First-principles data

NbMn4Cd (F-43m)
functional: DFT (PBEsol)
elastic modulus C44: 40.84 GPa
maximum site-projected spin moment: 0.658 μ_B
Poisson's ratio (Hill): 0.391
longitudinal sound velocity v_l (polycrystalline): 5.615 km/s
polycrystalline transverse sound velocity: 2.372 km/s
Debye temperature from elastic wave velocities: 340.8 K

LuTeCl (P4/nmm)
functional: HSE03
calculated bandgap: 1.07 eV

MgNi2Al (P4/mmm)
functional: r2SCAN meta-GGA
Debye temperature from elastic wave velocities: 473.1 K

BaPtAs (P-6m2)
functional: HSE12
D(E) averaged from about 0.4 eV below to about 0.4 eV above E_F: 0.465 states/eV per atom
maximum zone-centre vibrational frequency of the computational cell: 207.9 cm-1